B2NP (P-4m2)
functional: DFT-PBEsol
average volume per atom: 9 A^3/atom